Computed values

PBE gives TiPrO3 (space group R-3c) (+2% biaxial strain in the (0001) plane, other dimensions held) a mean distance to the nearest neighbour of 2.121 Å, a shortest distance from Ti to its first shell of neighbours of 2.023 Å and a longest distance from Ti to its first shell of neighbours of 2.023 Å.
PBEsol predicts that WMo2N3 (space group Cmc21) has a calculated band gap of 0.00 eV.
PBEsol gives CuAu-ordered InGaSb2 (space group P-4m2) (+2% biaxial strain in the (001) plane) an energy relative to the unstrained cell of 4.803 meV/atom and a mean in-plane stress, positive in tension of 1.224 GPa.
r2SCAN+rVV10 gives Bi2Y2AsCl (space group P3m1) a density of states within about 0.4 eV of the Fermi level of 0.655 states/eV per atom.
PBE gives GaYP2 (space group P3m1) (remark: without LO-TO splitting) a highest zone-center phonon frequency of 334 cm⁻¹.
PET-OMat-S (machine-learned potential) predicts that MgKSb (space group P4/nmm) (-3% biaxial strain in the (001) plane, other dimensions held) has an energy relative to the unstrained cell of 11.50 meV/atom and a mean in-plane stress, positive in tension of -1.980 GPa.
PBE gives HfZnSb2 (space group R3m) (remark: doubtful: the gap is so narrow that the bands may be inverted) a mean electron effective mass of 1.14 electron masses.
PBEsol predicts that HfTaC2 (space group P4/mmm) (on the lattice of TaNbC2) has a density of states within about 0.2 eV of the Fermi level of 0.258 states/eV per atom and a mean Fermi velocity of 8.173 10⁵ m/s.